CaV4O8 (C2/m)
functional: r2SCAN+U
elastic tensor component C44: 23.1 GPa
elastic tensor component C55: 22.7 GPa
elastic tensor component C66: 84.1 GPa
elastic tensor component C15: -4.7 GPa
elastic tensor component C25: 11.3 GPa
elastic tensor component C35: 3.0 GPa

Ir3Ga4 (R-3m, #166)
functional: r2SCAN
ε_2 at 3 eV excluding the intraband (Drude) term: 9.4
ε_2 at 5 eV excluding the intraband (Drude) term: 8.5

Sr5Fe3W2O15 (I4/m, #87)
functional: r2SCAN+U
ρ: 6.50 g cm⁻³

Mg2ZnIrO6 (R3, #146)
functional: r2SCAN shifted to the HSE06 gap
long-wavelength refractive index: 2.57
high-frequency dielectric constant: 6.58
index of refraction n for 589 nm light: 3.47
birefringence Δn at long wavelengths: 0.108
Δn(589 nm): 0.510
direct absorption onset at α = 1 μm⁻¹: 2.02 eV

full-Heusler Pd2TiSn
functional: r2SCAN
remark: elastically unstable
elastic tensor component C11: 150 GPa
elastic tensor component C12: 169 GPa
elastic tensor component C44: 71.6 GPa

GaPOSe3 (P1, #1)
functional: r2SCAN
electron effective mass for density of states calculations: 2.2 m0
effective density of states in the conduction band at 300 K: 8.4e+19 cm⁻³
splitting between the lowest and second-lowest conduction bands: 0.44 eV
effective hole mass: 1.4 m0
density of states effective mass of holes: 2.6 m0
N_V (300 K): 1.1e+20 cm⁻³

NbV6Mo2 (C2/m, #12)
functional: r2SCAN
magnetisation μ_0M: 0.13 T
spin polarisation at the Fermi level: -11 %

Sc4CoAu3 (P4/mmm, #123)
functional: r2SCAN
spectral width of the indefinite-permittivity range: 0.00 eV
⟨ε_2^inter⟩ (800–2500 nm): 19

Y3Ni7Cu2 (R-3m)
functional: r2SCAN
reflectance at 450 nm: 56 %
reflectance at 550 nm: 58 %
reflectance at 633 nm: 62 %
reflectance at 650 nm: 64 %

LaAuGa (C2/m, #12)
functional: r2SCAN
electric field gradient (EFG) V_zz at lanthanum nuclei: 3.24 ×10²¹ V/m²
quadrupole asymmetry parameter for lanthanum: 0.82
magnitude of e²qQ/h at the La site: 16.2 MHz
maximum lanthanum nuclear quadrupole resonance (NQR) frequency: 3.21 MHz
electric field gradient (EFG) V_zz at gallium nuclei: 5.94 ×10²¹ V/m²
quadrupole asymmetry parameter for gallium: 0.24

RbTmBeS3 (Cmcm, #63)
functional: r2SCAN shifted to the HSE06 gap
long-wavelength refractive index: 2.09
high-frequency dielectric constant: 4.38
index of refraction n for 589 nm light: 2.17
birefringence Δn at long wavelengths: 0.098
Δn(589 nm): 0.119
Abbe number: 20

TiNbRu2 (Fm-3m, #225)
functional: r2SCAN
mean atoms-in-molecules (AIM) basin volume for Ti: 9.3 Å3
mean atoms-in-molecules (AIM) basin volume for Nb: 13.2 Å3
mean atoms-in-molecules (AIM) basin volume for Ru: 19.0 Å3

HgCd2SeS2 (Cmc21)
functional: r2SCAN+rVV10
K/G: 4.10
v_l: 3.62 km s⁻¹
shear wave velocity: 1.56 km s⁻¹
average sound velocity: 1.76 km s⁻¹
Debye temperature θ_D: 176 K
glass limit of κ_lat: 0.42 W m-1 K-1

CeY2NpO8 (Pmmm)
functional: r2SCAN
magnetisation μ_0M: 0.077 T

Ta3Ge2 (P4/mbm, #127)
functional: r2SCAN
mean atoms-in-molecules (AIM) basin volume for Ta: 15.9 Å3
mean atoms-in-molecules (AIM) basin volume for Ge: 17.3 Å3

Hf2MnGa6 (C2/m, #12)
functional: r2SCAN
magnetisation μ_0M: 0.23 T
spin polarisation at the Fermi level: -15 %

MgCu4Ag (F-43m, #216)
functional: r2SCAN
electric field gradient (EFG) V_zz at magnesium nuclei: 0.00 ×10²¹ V/m²
electric field gradient (EFG) V_zz at copper nuclei: -5.74 ×10²¹ V/m²
quadrupole asymmetry parameter for copper: 0.00
magnitude of e²qQ/h at the Cu site: 30.6 MHz
maximum copper nuclear quadrupole resonance (NQR) frequency: 15.3 MHz
electric field gradient (EFG) V_zz at silver nuclei: 0.00 ×10²¹ V/m²

Na2PtH8 (C2/m, #12)
functional: r2SCAN
electron effective mass for density of states calculations: 2.3 m0
effective density of states in the conduction band at 300 K: 9e+19 cm⁻³
splitting between the lowest and second-lowest conduction bands: 0.95 eV
effective hole mass: 1.3 m0
density of states effective mass of holes: 4.8 m0
N_V (300 K): 2.6e+20 cm⁻³

V6Mo5Pd (Immm, #71)
functional: r2SCAN
ε_2 at 3 eV excluding the intraband (Drude) term: 24
ε_2 at 5 eV excluding the intraband (Drude) term: 12

AgHg(CO3)2 (C2/c, #15)
functional: HSE06
largest sphere-integrated Ag moment magnitude: 0.47 μ_B

AgBSe2 (P-1)
functional: HSE06
calculated bandgap: 2.0 eV

C14H14IN3 (P-1, #2)
functional: r2SCAN+rVV10
m_e*: 3.60 m0

MnFeP2 (Pmc21)
functional: r2SCAN
max. atomic-sphere spin moment m_s: 2.03 μ_B
altermagnetic stabilisation energy, min E_other − min E_AM: -93 meV per magnetic atom

Zr6N5 (C2/m, #12)
functional: r2SCAN
elastic tensor component C11: 384 GPa
elastic tensor component C12: 141 GPa
elastic tensor component C13: 154 GPa
elastic tensor component C22: 385 GPa
elastic tensor component C23: 151 GPa
elastic tensor component C33: 377 GPa

FrK2PdF5 (P4/mbm, #127)
functional: r2SCAN
d_NN(Pd–F): 1.96 Å
d_NN(K–F): 2.64 Å
d_NN(Fr–F): 3.11 Å

FeRuP4 (P2/m, #10)
functional: r2SCAN
closest P–P contact distance: 2.23 Å
d_NN(Fe–P): 2.25 Å
d_NN(Ru–P): 2.35 Å

NiP2O6 (C2/c)
functional: r2SCAN+U shifted to the HSE06 gap
long-wavelength refractive index: 1.67
high-frequency dielectric constant: 2.79
index of refraction n for 589 nm light: 1.68
birefringence Δn at long wavelengths: 0.040
Δn(589 nm): 0.043
Abbe number: 71

Hf4NiZn (P4/mcc)
functional: r2SCAN
heat of formation: -0.2 eV per atom

LiAg2CuCl6 (P1, #1)
functional: r2SCAN+U
net spin moment: 0.0 Bohr magnetons per atom

silver tin diselenide (AgSnSe2) (P4/mmm, #123)
functional: r2SCAN
mean Bader charge on silver atoms: 0.41 e
mean Bader charge on tin atoms: 1.06 e
mean Bader charge on selenium atoms: -0.74 e

BaRhGe (P4/nmm, #129)
functional: r2SCAN+rVV10
ε_1 at 633 nm: -0.86
imaginary permittivity ε″ at 633 nm: 9.7

Pt2Te2Se (R-3m, #166)
functional: r2SCAN+rVV10
small-sphere absorption in water over the 400–700 nm range: 16 μm²/μm³
small-sphere absorption in water over the 700–1350 nm range: 3.5 μm²/μm³